DFT results

At the r²SCAN level, Y2CuAu in #225 shows a cell volume per atom of 22.0 Å³ per atom.